olivine-type LiFeAsO4 by r2SCAN+U -> specific heat at constant volume at 298 K 0.648 J/g·K
Ca4Al3CrSiBO14 [P1] by r2SCAN+U and HSE06 -> longitudinal e_max 0.71 C m⁻², maximum d_33 over all directions 8.2 pC/N, highest shear-mode piezoelectric charge coefficient 16.0 pC/N, absolute value of the hydrostatic piezoelectric charge coefficient 2.7 pC/N, longitudinal g_max 84.4 mV m/N, maximum thickness-mode electromechanical coupling coefficient k_t² 3.3 %